First-principles data

Compound & Case & Method & Clamped-ion e33 [C/m²] & Internal-strain contribution to the piezoelectric constant e33 [C/m²] & Clamped-ion elastic stiffness C33 [GPa] \\
\hline
(Mg, Hf)-codoped w-AlN with Mg on 8.33% and Hf on 8.33% of cation sites & stress-free, Al$_{40}$Mg$_{4}$Hf$_{4}$N$_{48}$ SQS supercell, one configuration, monodomain & r2SCAN+rVV10 & -0.43 & 2.34 & 432 \\
(Mg, Ta)-codoped w-GaN with Mg on 8.33% and Ta on 4.17% of cation sites & stress-free, Ga$_{42}$Mg$_{4}$Ta$_{2}$N$_{48}$ SQS supercell, one configuration, monodomain & r2SCAN+rVV10 & -0.85 & 1.78 & 439 \\
(Mg, Hf)-codoped w-Al$_{0.75}$Sc$_{0.25}$N with Mg on 4.17% and Hf on 4.17% of cation sites & stress-free, Al$_{32}$Sc$_{12}$Hf$_{2}$Mg$_{2}$N$_{48}$ SQS supercell, one configuration, monodomain & r2SCAN+rVV10 & -0.49 & 2.88 & 374 \\
wurtzite ZnO containing 66.7 at.% magnesium relative to total cations & film orientation (0001), -3% biaxial strain, single quasi-random Mg$_{32}$Zn$_{16}$O$_{48}$ supercell, mono-domain & r2SCAN+rVV10 & -0.38 & 1.53 & 321 \\